Calculated properties

[r²SCAN] tetragonal TbNiSb₂ [P4/nmm, no. 129]: interband ε2 (0.5 eV) = 97, interband ε2 (0.75 eV) = 53, interband ε2 (1 eV) = 30, interband ε2 (1.25 eV) = 23, interband ε2 (1.5 eV) = 14, interband ε2 (2 eV) = 8.9
[r²SCAN] tetragonal SrPd₂SnP [P4/nmm, no. 129]: interband ε2 (3 eV) = 3.8, interband ε2 (5 eV) = 6.5
[r²SCAN] hexagonal LaIr₆Si₄ [P-6m2, no. 187]: interband ε2 (3 eV) = 18, interband ε2 (5 eV) = 11
[r²SCAN] V2CoRh3 [Cmmm]: interband ε2 (3 eV) = 26, interband ε2 (5 eV) = 7.9
[r²SCAN] trigonal Ag₅Ge₂O₆ [P-31m, no. 162]: interband ε2 (0.5 eV) = 0.64, interband ε2 (0.75 eV) = 6.0, interband ε2 (1 eV) = 4.9, interband ε2 (1.25 eV) = 4.6, interband ε2 (1.5 eV) = 4.5, interband ε2 (2 eV) = 3.8
[r²SCAN] tetragonal VCrPt₂ [P4/mmm, no. 123]: interband ε2 (0.5 eV) = 32, interband ε2 (0.75 eV) = 30, interband ε2 (1 eV) = 35, interband ε2 (1.25 eV) = 34, interband ε2 (1.5 eV) = 32, interband ε2 (2 eV) = 29
[r²SCAN] tetragonal BaMgRhSi [P4/nmm, no. 129]: interband ε2 (0.5 eV) = 35, interband ε2 (0.75 eV) = 29, interband ε2 (1 eV) = 31, interband ε2 (1.25 eV) = 23, interband ε2 (1.5 eV) = 13, interband ε2 (2 eV) = 8.0
[r²SCAN] orthorhombic RhPtGe₂ [Pmc2₁, no. 26]: interband ε2 (0.5 eV) = 6.7, interband ε2 (0.75 eV) = 11, interband ε2 (1 eV) = 14, interband ε2 (1.25 eV) = 17, interband ε2 (1.5 eV) = 19, interband ε2 (2 eV) = 19
[r²SCAN] rhombohedral Sc₄NiPdCu₂ [R-3m, no. 166]: interband ε2 (0.5 eV) = 47, interband ε2 (0.75 eV) = 16, interband ε2 (1 eV) = 12, interband ε2 (1.25 eV) = 6.1, interband ε2 (1.5 eV) = 5.0, interband ε2 (2 eV) = 6.6
[r²SCAN] trigonal Rb₉Au₃O₂ [P-3m1, no. 164]: interband ε2 (0.5 eV) = 10, interband ε2 (0.75 eV) = 4.3, interband ε2 (1 eV) = 2.7, interband ε2 (1.25 eV) = 1.5, interband ε2 (1.5 eV) = 1.1, interband ε2 (2 eV) = 1.1
[r²SCAN+rVV10] monoclinic 1T'-tungsten ditelluride: interband ε2 (0.5 eV) = 13, interband ε2 (0.75 eV) = 11, interband ε2 (1 eV) = 10, interband ε2 (1.25 eV) = 9.9, interband ε2 (1.5 eV) = 10, interband ε2 (2 eV) = 6.9
[r²SCAN] monoclinic ZnGa₄Sn [C2/m, no. 12]: interband ε2 (0.5 eV) = 232, interband ε2 (0.75 eV) = 147, interband ε2 (1 eV) = 100, interband ε2 (1.25 eV) = 69, interband ε2 (1.5 eV) = 51, interband ε2 (2 eV) = 30
[r²SCAN] rhombohedral Y₃Ag₃SbS₈ [R-3m, no. 166]: interband ε2 (0.5 eV) = 0.27, interband ε2 (0.75 eV) = 1.1, interband ε2 (1 eV) = 1.1, interband ε2 (1.25 eV) = 0.35, interband ε2 (1.5 eV) = 0.17, interband ε2 (2 eV) = 0.36
[r²SCAN] tetragonal LaNiCuP₂ [I-4m2, no. 119]: interband ε2 (0.5 eV) = 44, interband ε2 (0.75 eV) = 47, interband ε2 (1 eV) = 28, interband ε2 (1.25 eV) = 19, interband ε2 (1.5 eV) = 14, interband ε2 (2 eV) = 10
[r²SCAN+rVV10] K3PtP2 [C2/c]: interband ε2 (0.5 eV) = 0.25, interband ε2 (0.75 eV) = 0.07, interband ε2 (1 eV) = 0.46, interband ε2 (1.25 eV) = 0.90, interband ε2 (1.5 eV) = 1.5, interband ε2 (2 eV) = 5.2
[r²SCAN] Mn2RhCu [Pmm2]: interband ε2 (3 eV) = 20, interband ε2 (5 eV) = 7.4
[r²SCAN] La2Zn3Ga4Al [P-4m2]: interband ε2 (3 eV) = 20, interband ε2 (5 eV) = 8.4
[r²SCAN] V5Ru6Ir [Immm]: interband ε2 (0.5 eV) = 68, interband ε2 (0.75 eV) = 61, interband ε2 (1 eV) = 53, interband ε2 (1.25 eV) = 48, interband ε2 (1.5 eV) = 50, interband ε2 (2 eV) = 50
[r²SCAN+rVV10] monoclinic TiTaF [Cm, no. 8]: interband ε2 (0.5 eV) = 44, interband ε2 (0.75 eV) = 43, interband ε2 (1 eV) = 22, interband ε2 (1.25 eV) = 20, interband ε2 (1.5 eV) = 16, interband ε2 (2 eV) = 14
[r²SCAN] tetragonal CaAuZnGe₂ [I-4m2, no. 119]: interband ε2 (0.5 eV) = 10, interband ε2 (0.75 eV) = 11, interband ε2 (1 eV) = 16, interband ε2 (1.25 eV) = 22, interband ε2 (1.5 eV) = 20, interband ε2 (2 eV) = 15
[r²SCAN] monoclinic PdAuZn₄ [C2/m, no. 12]: interband ε2 (3 eV) = 9.3, interband ε2 (5 eV) = 5.4
[r²SCAN] BaNi5Si2 [Immm]: interband ε2 (0.5 eV) = 58, interband ε2 (0.75 eV) = 40, interband ε2 (1 eV) = 31, interband ε2 (1.25 eV) = 31, interband ε2 (1.5 eV) = 26, interband ε2 (2 eV) = 18
[r²SCAN] tetragonal LaNiSiH [P4/nmm, no. 129]: interband ε2 (3 eV) = 8.1, interband ε2 (5 eV) = 8.3
[r²SCAN] orthorhombic TaRu₆Ga₅ [Cmmm, no. 65]: interband ε2 (0.5 eV) = 54, interband ε2 (0.75 eV) = 25, interband ε2 (1 eV) = 15, interband ε2 (1.25 eV) = 9.7, interband ε2 (1.5 eV) = 8.8, interband ε2 (2 eV) = 11
[r²SCAN] La3Ni3In8 [C2/m]: interband ε2 (3 eV) = 16, interband ε2 (5 eV) = 7.7
[r²SCAN] Pd15InSn4 [P4/mmm]: interband ε2 (3 eV) = 12, interband ε2 (5 eV) = 5.3
[r²SCAN] tetragonal HfAgAu [I4mm, no. 107]: interband ε2 (0.5 eV) = 20, interband ε2 (0.75 eV) = 22, interband ε2 (1 eV) = 24, interband ε2 (1.25 eV) = 25, interband ε2 (1.5 eV) = 20, interband ε2 (2 eV) = 19
[r²SCAN] orthorhombic Y₂In₂AlSn₃ [Pmmm, no. 47]: interband ε2 (3 eV) = 12, interband ε2 (5 eV) = 6.8
[r²SCAN+rVV10] rhombohedral Y₈Sn₃Te₄Se [R-3m, no. 166]: interband ε2 (3 eV) = 7.9, interband ε2 (5 eV) = 8.2
[r²SCAN+U] rhombohedral BaMo₂(PO₄)₃ [R-3c, no. 167]: interband ε2 (0.5 eV) = 2.5, interband ε2 (0.75 eV) = 2.2, interband ε2 (1 eV) = 0.67, interband ε2 (1.25 eV) = 0.47, interband ε2 (1.5 eV) = 0.07, interband ε2 (2 eV) = 0.02
[r²SCAN] orthorhombic VMo₁₁ [Immm, no. 71]: interband ε2 (0.5 eV) = 25, interband ε2 (0.75 eV) = 20, interband ε2 (1 eV) = 24, interband ε2 (1.25 eV) = 26, interband ε2 (1.5 eV) = 31, interband ε2 (2 eV) = 30
[r²SCAN] monoclinic AuAlSn [C2/m, no. 12]: interband ε2 (0.5 eV) = 69, interband ε2 (0.75 eV) = 58, interband ε2 (1 eV) = 47, interband ε2 (1.25 eV) = 55, interband ε2 (1.5 eV) = 52, interband ε2 (2 eV) = 36